* the gas-phase dissociative ionization e⁻ + TiMeCl → TiCl⁺ + CH3 + 2 e⁻: r²SCAN-D4//ωB97X-D3(BJ) (remark: not checked against measurements) thermodynamic threshold (T = 0 K) 9.74 eV
* gas-phase dissociative electron attachment e⁻ + C6H5F → C6H4F (SMILES Fc1[c]cccc1) + H⁻, parent molecule: fluorobenzene: r²SCAN-D4//ωB97X-D3(BJ) (remark: not checked against measurements) thermodynamic threshold (T = 0 K) 4.00 eV
* the gas-phase dissociative ionization e⁻ + AsMe2(NHMe) → AsMe(NHMe) + CH3⁺ + 2 e⁻: B2GP-PLYP-D3(BJ)//ωB97X-D3(BJ) (remark: not checked against measurements) thermodynamic threshold (T = 0 K) 12.29 eV
* dipolar dissociation (DD) channel e⁻ + MnH(CO)₄ → H⁻ + [Mn(CO)₄]⁺ + e⁻ (gas phase): r²SCAN-D4//ωB97X-D3(BJ) (remark: not checked against measurements; a ground state's spin is unsure) thermodynamic threshold (T = 0 K) 9.94 eV
* gas-phase dissociative electron attachment e⁻ + MoO2Cl(OiPr) → MoOCl(OiPr)⁻ + O: B2GP-PLYP-D3(BJ)//ωB97X-D3(BJ) (remark: not checked against measurements) thermodynamic threshold (T = 0 K) 5.20 eV
* AsBr₃⁻ + O dissociation channel of electron attachment to an isolated AsOBr₃ molecule: r²SCAN-D4//ωB97X-D3(BJ) (remark: not checked against measurements) thermodynamic threshold (T = 0 K) 1.02 eV
* the gas-phase ion-pair formation e⁻ + In(O)H → InO⁺ (as loosely held pieces) + H⁻ + e⁻: ωB97M-V//ωB97X-D3(BJ) (remark: not checked against measurements) thermodynamic threshold (T = 0 K) 10.52 eV
* dipolar dissociation (DD) channel e⁻ + AlCl₂(NCO) → Cl⁻ + [AlCl(NCO)]⁺ + e⁻ (gas phase): CCSD(T)//ωB97X-D3(BJ) (remark: not checked against measurements) thermodynamic threshold (T = 0 K) 9.21 eV
* the gas-phase dissociative ionization e⁻ + Mo(CO)2(PH3) → Mo(CO)(PH3)⁺ + CO + 2 e⁻: CCSD(T)//ωB97X-D3(BJ) (remark: not checked against measurements; a large triples correction) thermodynamic threshold (T = 0 K) 8.33 eV
* gas-phase dissociative ionization e⁻ + ZrEtCl → ZrEt + Cl⁺ + 2 e⁻: CCSD(T)//ωB97X-D3(BJ) (remark: not checked against measurements; a ground state's spin is unsure) thermodynamic threshold (T = 0 K) 18.07 eV
* gas-phase dissociative electron attachment e⁻ + AlBr3(NCMe) → AlBr3⁻ + MeCN, NCMe: acetonitrile: B2GP-PLYP-D3(BJ)//ωB97X-D3(BJ) (remark: not checked against measurements) thermodynamic threshold (T = 0 K) -0.28 eV
* the gas-phase dissociative electron attachment e⁻ + SbClBr → SbCl⁻ + Br: r²SCAN-D4//ωB97X-D3(BJ) (remark: not checked against measurements) thermodynamic threshold (T = 0 K) 1.32 eV
* B(OH)₂⁻ + H dissociation channel of electron attachment to an isolated BH(OH)₂ molecule: B2GP-PLYP-D3(BJ)//ωB97X-D3(BJ) (remark: not checked against measurements) thermodynamic threshold (T = 0 K) 4.05 eV
* dipolar dissociation (DD) channel e⁻ + SiH₃Cl → Cl⁻ + [SiH₃]⁺ + e⁻ (gas phase): CCSD(T)//ωB97X-D3(BJ) (remark: not checked against measurements) thermodynamic threshold (T = 0 K) 9.17 eV
* gas-phase ion-pair formation e⁻ + InMe2(NMe2) → InMe(NMe2)⁺ + CH3⁻ + e⁻: B2GP-PLYP-D3(BJ)//ωB97X-D3(BJ) (remark: not checked against measurements) thermodynamic threshold (T = 0 K) 8.77 eV
* gas-phase dissociative ionization e⁻ + SnCl4(SMe2) → SnCl4 + Me2S⁺ + 2 e⁻: B2GP-PLYP-D3(BJ)//ωB97X-D3(BJ) (remark: not checked against measurements) thermodynamic threshold (T = 0 K) 9.08 eV
* the gas-phase ion-pair formation e⁻ + TaOF3 → TaF3⁺ + O⁻ + e⁻: CCSD(T)//ωB97X-D3(BJ) (remark: not checked against measurements) thermodynamic threshold (T = 0 K) 14.82 eV
* dipolar dissociation (DD) channel e⁻ + AlH₂F → F⁻ + [AlH₂]⁺ + e⁻ (gas phase): PBE0-D3(BJ)//ωB97X-D3(BJ) (remark: not checked against measurements) thermodynamic threshold (T = 0 K) 10.52 eV
* gas-phase electron-impact dissociative ionization WCl₃(OH) + e⁻ → Cl⁺ + WCl₂(OH) + 2e⁻: B2GP-PLYP-D3(BJ)//ωB97X-D3(BJ) (remark: not checked against measurements) thermodynamic threshold (T = 0 K) 16.71 eV
* reaction CHF=CH(g) + e⁻ → CHFC(g) + H⁻(g), parent molecule: 2-fluorovinyl radical: r²SCAN-D4//ωB97X-D3(BJ) (remark: not checked against measurements) thermodynamic threshold (T = 0 K) 3.71 eV
* gas-phase dissociative ionization e⁻ + SnH3(iPr) → SnH2(iPr)⁺ + H + 2 e⁻: CCSD(T)//ωB97X-D3(BJ) (remark: not checked against measurements) thermodynamic threshold (T = 0 K) 10.17 eV
* the gas-phase dissociative electron attachment e⁻ + ZrBr → Zr + Br⁻: r²SCAN-D4//ωB97X-D3(BJ) (remark: not checked against measurements; a ground state's spin is unsure; an atom's spin-orbit lowering may be too small) thermodynamic threshold (T = 0 K) 1.14 eV
* the gas-phase dissociative electron attachment e⁻ + Co(SiCl3)(CO)3 → Co(CO)3 + SiCl3⁻: B2GP-PLYP-D3(BJ)//ωB97X-D3(BJ) (remark: not checked against measurements; the double hybrid and the other functionals disagree; spin-contaminated) thermodynamic threshold (T = 0 K) 1.09 eV
* CH₂F⁻ + Cl dissociation channel of electron attachment to an isolated CH₂FCl molecule: r²SCAN-D4//ωB97X-D3(BJ) (remark: not checked against measurements) thermodynamic threshold (T = 0 K) 3.48 eV
* gas-phase dissociative electron attachment e⁻ + AlMe2(SiMe3) → AlMe(SiMe3)⁻ + CH3: CCSD(T)//ωB97X-D3(BJ) (remark: not checked against measurements) thermodynamic threshold (T = 0 K) 2.24 eV
* gas-phase dissociative electron attachment e⁻ + InMe(NiPr2) → In(NiPr2) + CH3⁻: B2GP-PLYP-D3(BJ)//ωB97X-D3(BJ) (remark: not checked against measurements) thermodynamic threshold (T = 0 K) 0.65 eV
* the gas-phase dissociative electron attachment e⁻ + MoO2H2 → Mo(O)H2 + O⁻: CCSD(T)//ωB97X-D3(BJ) (remark: not checked against measurements; some of this molecule's thresholds have a large triples correction) thermodynamic threshold (T = 0 K) 5.25 eV
* gas-phase dissociative electron attachment e⁻ + ZrCl2(OiPr) → ZrCl2⁻ + OiPr: r²SCAN-D4//ωB97X-D3(BJ) (remark: not checked against measurements) thermodynamic threshold (T = 0 K) 3.87 eV
* reaction SiFCl(g) + e⁻ → SiF(g) + Cl⁻(g): CCSD(T)//ωB97X-D3(BJ) (remark: not checked against measurements) thermodynamic threshold (T = 0 K) 1.09 eV
* the gas-phase ion-pair formation e⁻ + SiCl(NH2)3 → Si(NH2)3⁺ + Cl⁻ + e⁻: r²SCAN-D4//ωB97X-D3(BJ) (remark: not checked against measurements) thermodynamic threshold (T = 0 K) 6.88 eV
* electron-attachment-induced C₂H₄ loss from gas-phase GaH₃(C₂H₄) giving GaH₃⁻: PBE0-D3(BJ)//ωB97X-D3(BJ) (remark: not checked against measurements) thermodynamic threshold (T = 0 K) 0.03 eV
* gas-phase ion-pair formation e⁻ + WOCl4(NHMe2) → WOCl3(NHMe2)⁺ + Cl⁻ + e⁻: PBE0-D3(BJ)//ωB97X-D3(BJ) (remark: not checked against measurements) thermodynamic threshold (T = 0 K) 6.37 eV